* HfCuZn2 in F-43m: PBEsol stiffness matrix element C44 63.67 GPa, direction-averaged Drude plasma frequency 5.622 eV, orientation-averaged ρλ product 11.60 10⁻¹⁶ Ω m², Hill-averaged Poisson ratio 0.357, longitudinal wave speed cL in a polycrystal 4.208 km s⁻¹, transverse sound velocity vt of the polycrystalline aggregate 1.984 km s⁻¹
* cubic LaScGa2 in Fm-3m: PBEsol stiffness matrix element C44 63.50 GPa, direction-averaged Drude plasma frequency 4.017 eV, orientation-averaged ρλ product 18.27 10⁻¹⁶ Ω m², Hill-averaged Poisson ratio 0.260, longitudinal wave speed cL in a polycrystal 4.481 km s⁻¹, transverse sound velocity vt of the polycrystalline aggregate 2.552 km s⁻¹
* rhombohedral In2Au3As5 in R3m: MACE-MPA-0 (machine-learned potential) stiffness matrix element C44 8.11 GPa, Hill-averaged Poisson ratio 0.409, longitudinal wave speed cL in a polycrystal 3.072 km s⁻¹, transverse sound velocity vt of the polycrystalline aggregate 1.207 km s⁻¹, elastic-constant Debye temperature TD 135.5 K
* tetragonal HgTl2Cl2 in I4/mmm: PBEsol stiffness matrix element C44 -4.45 GPa
* tetragonal Pd5Ge7 in I4mm: SevenNet-l3i5 (machine-learned potential) stiffness matrix element C44 14.10 GPa, Hill-averaged Poisson ratio 0.426, longitudinal wave speed cL in a polycrystal 4.064 km s⁻¹, transverse sound velocity vt of the polycrystalline aggregate 1.462 km s⁻¹, elastic-constant Debye temperature TD 189.2 K
* hexagonal Zr6CuP2 in P-62m: PET-OMat-S (machine-learned potential) stiffness matrix element C44 67.02 GPa, Hill-averaged Poisson ratio 0.306, longitudinal wave speed cL in a polycrystal 5.497 km s⁻¹, transverse sound velocity vt of the polycrystalline aggregate 2.907 km s⁻¹, elastic-constant Debye temperature TD 363.1 K
* rhombohedral Ga4PAs2Sb in R3m: GFN1-xTB (tight binding) stiffness matrix element C44 23.12 GPa, Hill-averaged Poisson ratio 0.324, Vickers hardness (empirical model) 3.560 GPa, longitudinal wave speed cL in a polycrystal 4.312 km s⁻¹, transverse sound velocity vt of the polycrystalline aggregate 2.202 km s⁻¹, elastic-constant Debye temperature TD 251.8 K
* tetragonal Ga3Al2N2As3 in I-4m2: PET-MAD-S 1.6 (machine-learned potential) stiffness matrix element C44 70.72 GPa, Hill-averaged Poisson ratio 0.260, Vickers hardness (empirical model) 8.530 GPa, longitudinal wave speed cL in a polycrystal 5.928 km s⁻¹, transverse sound velocity vt of the polycrystalline aggregate 3.377 km s⁻¹, elastic-constant Debye temperature TD 432.1 K
* rhombohedral Ca2PtRh3 in R-3m: PET-OMat-S (machine-learned potential) stiffness matrix element C44 60.78 GPa, Hill-averaged Poisson ratio 0.300, longitudinal wave speed cL in a polycrystal 4.838 km s⁻¹, transverse sound velocity vt of the polycrystalline aggregate 2.585 km s⁻¹, elastic-constant Debye temperature TD 326.5 K
* CdZn4S5 in R3m: PET-OMAD-S (machine-learned potential) stiffness matrix element C44 24.36 GPa, Hill-averaged Poisson ratio 0.322, longitudinal wave speed cL in a polycrystal 5.005 km s⁻¹, transverse sound velocity vt of the polycrystalline aggregate 2.563 km s⁻¹, elastic-constant Debye temperature TD 313.6 K
* hexagonal Sc2PBi in P63/mmc: PET-OMAD-S (machine-learned potential) stiffness matrix element C44 61.84 GPa, Hill-averaged Poisson ratio 0.294
* Zn4Ag4Ge in I4/mmm: MACE-MPA-0 (machine-learned potential) stiffness matrix element C44 17.15 GPa, Hill-averaged Poisson ratio 0.399, longitudinal wave speed cL in a polycrystal 3.327 km s⁻¹, transverse sound velocity vt of the polycrystalline aggregate 1.365 km s⁻¹, elastic-constant Debye temperature TD 180.6 K